First-principles data

a-Ho0.9Ti0.1O1.55 deposited on Ge by r2SCAN meta-GGA (remark: a learned potential made the glass; this method failed its lab check) → gate insulator density ρ_ins 8.104 g/cc, high-frequency dielectric constant of the insulator 3.922
Zr5Si3 (0001) grown on Ge (111) by r2SCAN+rVV10 (remark: this method failed a lab check: work of separation) → ideal work of separation 2.75 J m⁻²
VP (10-10) grown on Ti2InN (0001) by r2SCAN+rVV10 → ideal work of separation 3.90 J m⁻², shortest interatomic distance across the interface 2.26 Å, contact potential difference 0.04 eV
BaSb2O6 (11-20) with a CaTi2O4 (001) overlayer by r2SCAN+rVV10 with HSE06 band edges (remark: this method failed a lab check: a barrier's change between two metals on one substrate) → n-type Schottky barrier height 0.88 eV, p-type Schottky barrier height 3.99 eV